r²SCAN gives ordered Hf2In0.5Al0.5 [C2/m, no. 12] a Hf 5d partial density of states at the Fermi level per eV per Hf atom of 0.52, an In 5s partial density of states at the Fermi level per eV per In atom of 0.020, an In 5p partial density of states at the Fermi level per eV per In atom of 0.21 and an Al 3p partial density of states at the Fermi level per eV per Al atom of 0.24.

r2SCAN+rVV10 predicts that BiSbAs [Cm, no. 8] has a Bi 6s partial density of states at the Fermi level per eV per Bi atom of 0.010, a Bi 6p partial density of states at the Fermi level per eV per Bi atom of 0.047, a Sb 5s partial density of states at the Fermi level per eV per Sb atom of 0.015, a Sb 5p partial density of states at the Fermi level per eV per Sb atom of 0.058, an As 4s partial density of states at the Fermi level per eV per As atom of 0.012 and an As 4p partial density of states at the Fermi level per eV per As atom of 0.053.

r²SCAN gives MnCo3B4 [Pm] a Mn 3d partial density of states at the Fermi level per eV per Mn atom of 0.81, a Co 3d partial density of states at the Fermi level per eV per Co atom of 0.75 and a B 2p partial density of states at the Fermi level per eV per B atom of 0.086.

r²SCAN gives ScHf7Zr2 [Cmmm] a Sc 3d partial density of states at the Fermi level per eV per Sc atom of 0.69, a Hf 5d partial density of states at the Fermi level per eV per Hf atom of 0.77 and a Zr 4d partial density of states at the Fermi level per eV per Zr atom of 0.80.

r²SCAN gives Ba2CaCu4O8 [Cmmm] a Ba 5d partial density of states at the Fermi level per eV per Ba atom of 0.015, a Ca 3d partial density of states at the Fermi level per eV per Ca atom of 0.007, a Cu 3d partial density of states at the Fermi level per eV per Cu atom of 0.37 and an O 2p partial density of states at the Fermi level per eV per O atom of 0.19.

r²SCAN gives Ti8Ta2Nb [C2/m, no. 12] a Ti 3d partial density of states at the Fermi level per eV per Ti atom of 1.12, a Ta 5d partial density of states at the Fermi level per eV per Ta atom of 0.84 and a Nb 4d partial density of states at the Fermi level per eV per Nb atom of 0.86.

r²SCAN predicts that LaMnCoP2 [I-4m2, no. 119] has a La 5d partial density of states at the Fermi level per eV per La atom of 0.48, a La 4f partial density of states at the Fermi level per eV per La atom of 0.097, a Mn 3d partial density of states at the Fermi level per eV per Mn atom of 0.55, a Co 3d partial density of states at the Fermi level per eV per Co atom of 0.98 and a P 3p partial density of states at the Fermi level per eV per P atom of 0.19.

r²SCAN gives La2Ru2Ga [C2/c, no. 15] a La 5d partial density of states at the Fermi level per eV per La atom of 0.31, a La 4f partial density of states at the Fermi level per eV per La atom of 0.035, a Ru 4d partial density of states at the Fermi level per eV per Ru atom of 0.39, a Ga 4s partial density of states at the Fermi level per eV per Ga atom of 0.034 and a Ga 4p partial density of states at the Fermi level per eV per Ga atom of 0.28.

r²SCAN predicts that MgAg14In [Amm2, no. 38] has an Ag 4d partial density of states at the Fermi level per eV per Ag atom of 0.046, an In 5s partial density of states at the Fermi level per eV per In atom of 0.13 and an In 5p partial density of states at the Fermi level per eV per In atom of 0.64.

r²SCAN gives La3IrAl3Si2 [P-62m] a La 5d partial density of states at the Fermi level per eV per La atom of 0.48, a La 4f partial density of states at the Fermi level per eV per La atom of 0.047, an Ir 5d partial density of states at the Fermi level per eV per Ir atom of 0.23, an Al 3p partial density of states at the Fermi level per eV per Al atom of 0.17 and a Si 3p partial density of states at the Fermi level per eV per Si atom of 0.073.

r²SCAN predicts that CeNiAsO [P4/nmm, no. 129] has a Ce 5d partial density of states at the Fermi level per eV per Ce atom of 0.21, a Ce 4f partial density of states at the Fermi level per eV per Ce atom of 2.07, a Ni 3d partial density of states at the Fermi level per eV per Ni atom of 0.74, an As 4s partial density of states at the Fermi level per eV per As atom of 0.018, an As 4p partial density of states at the Fermi level per eV per As atom of 0.45 and an O 2p partial density of states at the Fermi level per eV per O atom of 0.042.

r²SCAN gives Ca6NiAg2 [P21/c] a Ca 3d partial density of states at the Fermi level per eV per Ca atom of 0.41, a Ni 3d partial density of states at the Fermi level per eV per Ni atom of 0.15 and an Ag 4d partial density of states at the Fermi level per eV per Ag atom of 0.019.

r²SCAN gives CaMgAu2 [R-3m] a Ca 3d partial density of states at the Fermi level per eV per Ca atom of 0.43 and an Au 5d partial density of states at the Fermi level per eV per Au atom of 0.042.

r²SCAN gives W2AlB [P63/mmc, no. 194] a W 5d partial density of states at the Fermi level per eV per W atom of 0.94, an Al 3p partial density of states at the Fermi level per eV per Al atom of 0.11 and a B 2p partial density of states at the Fermi level per eV per B atom of 0.046.

r²SCAN gives RuTa3S6 [P6322, no. 182] a Ru 4d partial density of states at the Fermi level per eV per Ru atom of 1.07, a Ta 5d partial density of states at the Fermi level per eV per Ta atom of 0.42 and a S 3p partial density of states at the Fermi level per eV per S atom of 0.16.

r²SCAN predicts that LiLa4Cd3 [I4/mmm, no. 139] has a La 5d partial density of states at the Fermi level per eV per La atom of 1.38, a La 4f partial density of states at the Fermi level per eV per La atom of 0.11 and a Cd 4d partial density of states at the Fermi level per eV per Cd atom of 0.016.

r²SCAN gives Nb2CrFe [P4/mmm, no. 123] a Nb 4d partial density of states at the Fermi level per eV per Nb atom of 0.48, a Cr 3d partial density of states at the Fermi level per eV per Cr atom of 0.52 and a Fe 3d partial density of states at the Fermi level per eV per Fe atom of 0.64.

r²SCAN predicts that YAgAl2 [Cmcm, no. 63] has an Y 4d partial density of states at the Fermi level per eV per Y atom of 0.75, an Ag 4d partial density of states at the Fermi level per eV per Ag atom of 0.089 and an Al 3p partial density of states at the Fermi level per eV per Al atom of 0.27.

r²SCAN predicts that Sc3CuZn2 [Cmmm, no. 65] has a Sc 3d partial density of states at the Fermi level per eV per Sc atom of 1.03, a Cu 3d partial density of states at the Fermi level per eV per Cu atom of 0.11 and a Zn 3d partial density of states at the Fermi level per eV per Zn atom of 0.019.

r²SCAN gives La4Ni6Al23 [C2/m] a La 5d partial density of states at the Fermi level per eV per La atom of 0.41, a La 4f partial density of states at the Fermi level per eV per La atom of 0.083, a Ni 3d partial density of states at the Fermi level per eV per Ni atom of 0.19 and an Al 3p partial density of states at the Fermi level per eV per Al atom of 0.18.

r²SCAN predicts that CaPt2GaSn [P4/nmm, no. 129] has a Ca 3d partial density of states at the Fermi level per eV per Ca atom of 0.42, a Pt 5d partial density of states at the Fermi level per eV per Pt atom of 0.46, a Ga 4s partial density of states at the Fermi level per eV per Ga atom of 0.050, a Ga 4p partial density of states at the Fermi level per eV per Ga atom of 0.57, a Sn 5s partial density of states at the Fermi level per eV per Sn atom of 0.051 and a Sn 5p partial density of states at the Fermi level per eV per Sn atom of 0.53.

r²SCAN predicts that Hf2MnAl3 [R-3m, no. 166] has a Hf 5d partial density of states at the Fermi level per eV per Hf atom of 1.17, a Mn 3d partial density of states at the Fermi level per eV per Mn atom of 0.83 and an Al 3p partial density of states at the Fermi level per eV per Al atom of 0.16.

r²SCAN gives Sc5Ga2As2 [Cmce, no. 64] a Sc 3d partial density of states at the Fermi level per eV per Sc atom of 0.86, a Ga 4s partial density of states at the Fermi level per eV per Ga atom of 0.007, a Ga 4p partial density of states at the Fermi level per eV per Ga atom of 0.11, an As 4s partial density of states at the Fermi level per eV per As atom of 0.004 and an As 4p partial density of states at the Fermi level per eV per As atom of 0.028.

r²SCAN gives Sc2MgNi3 [P4/mmm] a Sc 3d partial density of states at the Fermi level per eV per Sc atom of 0.50 and a Ni 3d partial density of states at the Fermi level per eV per Ni atom of 0.47.

r²SCAN gives Sc2MgGa2 [P4/mbm, no. 127] a Sc 3d partial density of states at the Fermi level per eV per Sc atom of 1.02, a Ga 4s partial density of states at the Fermi level per eV per Ga atom of 0.016 and a Ga 4p partial density of states at the Fermi level per eV per Ga atom of 0.40.

r²SCAN predicts that MgRh2Ge [P4/mmm, no. 123] has a Rh 4d partial density of states at the Fermi level per eV per Rh atom of 0.56, a Ge 4s partial density of states at the Fermi level per eV per Ge atom of 0.057 and a Ge 4p partial density of states at the Fermi level per eV per Ge atom of 0.28.

r²SCAN gives Ba2Cu3Ge5 [Ibam] a Ba 5d partial density of states at the Fermi level per eV per Ba atom of 0.28, a Cu 3d partial density of states at the Fermi level per eV per Cu atom of 0.11, a Ge 4s partial density of states at the Fermi level per eV per Ge atom of 0.042 and a Ge 4p partial density of states at the Fermi level per eV per Ge atom of 0.34.

r²SCAN predicts that Ag4Te2S [C2/m, no. 12] has an Ag 4d partial density of states at the Fermi level per eV per Ag atom of 0.038, a Te 5s partial density of states at the Fermi level per eV per Te atom of 0.015, a Te 5p partial density of states at the Fermi level per eV per Te atom of 0.34 and a S 3p partial density of states at the Fermi level per eV per S atom of 0.12.

r2SCAN+U gives PbMn3(BO3)4 [R32] a Pb 6s partial density of states at the Fermi level per eV per Pb atom of 0.012, a Pb 6p partial density of states at the Fermi level per eV per Pb atom of 0.014, a Mn 3d partial density of states at the Fermi level per eV per Mn atom of 0.50, a B 2p partial density of states at the Fermi level per eV per B atom of 0.013 and an O 2p partial density of states at the Fermi level per eV per O atom of 0.11.

r²SCAN gives Sc6In5Sn [Immm, no. 71] a Sc 3d partial density of states at the Fermi level per eV per Sc atom of 0.82, an In 5s partial density of states at the Fermi level per eV per In atom of 0.029, an In 5p partial density of states at the Fermi level per eV per In atom of 0.20, a Sn 5s partial density of states at the Fermi level per eV per Sn atom of 0.028 and a Sn 5p partial density of states at the Fermi level per eV per Sn atom of 0.18.

r²SCAN predicts that MgZrNi4 [F-43m, no. 216] has a Zr 4d partial density of states at the Fermi level per eV per Zr atom of 0.36 and a Ni 3d partial density of states at the Fermi level per eV per Ni atom of 0.49.

r²SCAN predicts that Sr2CuAgN [P4/mmm, no. 123] has a Sr 4d partial density of states at the Fermi level per eV per Sr atom of 0.51, a Cu 3d partial density of states at the Fermi level per eV per Cu atom of 0.11, an Ag 4d partial density of states at the Fermi level per eV per Ag atom of 0.018 and a N 2p partial density of states at the Fermi level per eV per N atom of 0.21.